First-principles data

Task: estimate the rev-vdW-DF2//r2SCAN+rVV10 result for the reaction [C8H17S]* + Mo(CO)6 → [C8H17S]Mo(CO)5* + CO at a full inhibitor layer of 1-octanethiol (bound by OctSH → C8H17S* + ½ H2; 5.6 per nm²), less one molecule per cell, on bare TiN(100) surface (surface cell area 1.78 nm²) (remark: not checked against measurements; from a constrained structure, not a true saddle; its electronic state is in doubt; the reference layer relaxed to a lower form).
Answer: surface reaction barrier starting from the adsorbed state 3.48 eV

Task: estimate the transition-state theory on HSE06-D3(BJ)//r2SCAN+rVV10 result for the reaction Ru(dmbd)(CO)3 → RuC9H10O3* (in which the surface's O-H bond parts; Ru(dmbd)(CO)3 = tricarbonyl(2,3-dimethylbutadiene)ruthenium) on hydroxylated wurtzite ZnO(0001) (5.6 bridging OH/nm²) (at a gas pressure of 10 Pa, in a 1.08 nm² simulation cell) (remark: r2SCAN+rVV10 missed its lab check on sticking probabilities; a lower, reacted state exists; the polar slab has an unscreened field).
Answer: Arrhenius activation energy for reaction from the adsorbed state (250 °C) 0.62 eV, log10 of the forward rate constant from the adsorbed state (s⁻¹) at 250 °C 5.8, log10 of the reverse rate constant in s⁻¹ at 250 °C 3.2 and log10 of the forward rate per site in s⁻¹ at 250 °C, ignoring the reverse reaction -0.6

Q: What does r2SCAN+rVV10 give for the reaction Hf(MeCp)2Me(OMe) → Hf(MeCp)2(OMe)* + Me* (Hf(MeCp)2Me(OMe) = methoxo(methyl)bis(methylcyclopentadienyl)hafnium) on clean Pt(111) (surface cell area 1.07 nm²) (remark: this method missed its lab check on barriers; a higher saddle may lie on the way; an approximate top, which may be no true saddle; its electronic state is in doubt; the saddle may be that of another motion)?
A: The surface reaction barrier starting from the adsorbed state is 0.23 eV and the transition-state energy relative to the separated reactants is -1.89 eV.

Q: What does transition-state theory on optB88-vdW//r2SCAN+rVV10 give for the reaction [C5H6O2]H* + Hf(OtBu)4 → [C5H6O2]Hf(OtBu)3* + tBuOH (Hf(OtBu)4 = tetrakis(tert-butoxo)hafnium) at a full inhibitor layer of acetylacetone (enol) (bound by Hacac → C5H7O2* + ½ H2; 2.5 per nm²) on bare Ru(0001) (1.57 nm² cell, gas at 10 Pa) (remark: not checked against measurements; with estimated vibrations)?
A: The log10 of the net turnover frequency in s⁻¹ at 150 °C, neglecting competing reactions is -0.8, the log10 of the net turnover frequency in s⁻¹ at 250 °C, neglecting competing reactions is -0.6 and the log10 of the net turnover frequency in s⁻¹ at 350 °C, neglecting competing reactions is -0.8.

Q: What does transition-state theory on rev-vdW-DF2//r2SCAN+rVV10 give for the reaction [C2H3O2]* + Hf(NO3)4 → NO3* + [C2H3O2]Hf(NO3)3* at a full inhibitor layer of acetic acid (bound by AcOH + OH* → C2H3O2* + H2O; 6.7 per nm²), less one molecule per cell, on OH-terminated amorphous HfO2 (6.7 OH nm⁻²) (at a gas pressure of 10 Pa, in a 1.19 nm² simulation cell) (remark: not checked against measurements; from a constrained structure, not a true saddle; one patch of a glass that a learned potential made; with estimated vibrations)?
A: The log10 of the forward rate constant from the adsorbed state (s⁻¹) at 250 °C is -5.0.

Q: What does transition-state theory on HSE06-D3(BJ)//r2SCAN+rVV10 give for (1-ethyl-1,4-cyclohexadiene)(ethylbenzene)ruthenium adsorbed on a-SiO2 with a Si-CH3 coverage of 4.1 nm⁻² (surface cell area 1.45 nm²) (remark: not checked against measurements; one patch of a glass that a learned potential made; the slab may have a lower form)?
A: The kB T² d ln k_des/dT for molecular desorption at 250 °C is 0.74 eV, the lg(k_des/s⁻¹), molecular desorption, T = 150 °C is 9.5, the lg(k_des/s⁻¹), molecular desorption, T = 250 °C is 11.2, the lg(k_des/s⁻¹), molecular desorption, T = 350 °C is 12.3 and the lg(k_des/s⁻¹), molecular desorption, T = 450 °C is 13.1.

Task: estimate the transition-state theory on optB88-vdW//r2SCAN+rVV10 result for the reaction RuO4 → RuO3* + O* (with further changes of bonds) on clean CoSi2(111) surface with Si-Co-Si trilayer termination (at a gas pressure of 10 Pa, in a 1.10 nm² simulation cell) (remark: r2SCAN+rVV10 missed its lab check on sticking probabilities; a higher saddle may lie on the way; a structure isn't fully relaxed; other bonds change too).
Answer: log10 of the net turnover frequency in s⁻¹ at 150 °C, neglecting competing reactions 4.3, log10 of the net turnover frequency in s⁻¹ at 250 °C, neglecting competing reactions 4.3, log10 of the net turnover frequency in s⁻¹ at 350 °C, neglecting competing reactions 4.2 and log10 of the net turnover frequency in s⁻¹ at 450 °C, neglecting competing reactions 4.2

Q: What does transition-state theory on rev-vdW-DF2//r2SCAN+rVV10 give for MoCl5 adsorbed on a full inhibitor layer of 1-octanethiol (bound by OctSH → C8H17S* + ½ H2; 6.1 per nm²), less one molecule per cell, on clean W(110) (surface cell area 1.48 nm²) (remark: not checked against measurements; it binds more strongly between the inhibitors; the adsorbed precursor is ionized, so this holds only at about one per cell; with estimated vibrations)?
A: The kB T² d ln k_des/dT for molecular desorption at 400 °C is 0.84 eV, the lg(k_des/s⁻¹), molecular desorption, T = 250 °C is 8.7, the lg(k_des/s⁻¹), molecular desorption, T = 400 °C is 10.5 and the lg(k_des/s⁻¹), molecular desorption, T = 550 °C is 11.7.

Q: What does transition-state theory on optB88-vdW//r2SCAN+rVV10 give for the reaction [C6H6N]* + Ru(EtCp)(dmpd) → dmpd* + [C6H6N]Ru(EtCp) (Ru(EtCp)(dmpd) = (2,4-dimethylpentadienyl)(ethylcyclopentadienyl)ruthenium) at a full inhibitor layer of aniline (bound by aniline → C6H6N* + ½ H2; 5.4 per nm²) on clean Cu(111) (at a gas pressure of 10 Pa, in a 1.48 nm² simulation cell) (remark: not checked against measurements; a surface atom is drawn up, over an unknown barrier; from a constrained structure, not a true saddle; with estimated vibrations)?
A: The log10 of the forward rate constant from the adsorbed state (s⁻¹) at 250 °C is -19.2.

Task: estimate the transition-state theory on rev-vdW-DF2//r2SCAN+rVV10 result for the reaction Mo(NMe2)3* + H2 → MoH(NMe2)2* + HNMe2 on amorphous TiO2 surface with 4.1 OH groups per nm² after tetrakis(dimethylamido)molybdenum reacts with O-H* to form O-Mo(NMe2)3* and release dimethylamine (at a gas pressure of 10 Pa, in a 1.46 nm² simulation cell) (remark: not checked against measurements; its electronic state is in doubt; one patch of a glass that a learned potential made; the precursor's own reaction is doubtful).
Answer: −kB d ln k_des/d(1/T) of the gaseous product at 250 °C 1.38 eV and log10[k_des(product) (s⁻¹)] at 250 °C 4.1

Q: What does transition-state theory on rev-vdW-DF2//r2SCAN+rVV10 give for the reaction N-H* + Mo(PhEt)2 → N-Mo(PhEt)(PhEt·H)* (Mo(PhEt)2 = bis(ethylbenzene)molybdenum) on a-Si2N2O with mixed termination (1.7 NH2 + 3.4 OH + 3.4 NH per nm²) (at a gas pressure of 10 Pa, in a 1.18 nm² simulation cell) (remark: this method missed its lab check on sticking probabilities; a lower path may exist; crowded by its periodic images; its edge-sharing tetrahedra may be unusually reactive; one patch of a glass that a learned potential made; the slab has a lower form; with estimated vibrations)?
A: The log10 of the forward rate constant from the adsorbed state (s⁻¹) at 250 °C is -8.2.

Task: estimate the transition-state theory on r2SCAN+rVV10 result for the reaction N-H* + Ru(EtCp)(NC4H4) → N-Ru(NC4H4)* + EtCpH (Ru(EtCp)(NC4H4) = (ethylcyclopentadienyl)(pyrrolyl)ruthenium) on a-Si3N4 slab terminated by NH2 (4.3 nm⁻²) and NH (4.3 nm⁻²) (at a gas pressure of 10 Pa, in a 1.16 nm² simulation cell) (remark: this method missed its lab check on sticking probabilities; its edge-sharing tetrahedra may be unusually reactive; one patch of a glass that a learned potential made; the slab has a lower form).
Answer: log10 of the attempt frequency for reaction from the adsorbed state in s⁻¹ at 250 °C 13.1 and log10 of the forward rate constant from the adsorbed state (s⁻¹) at 250 °C -5.7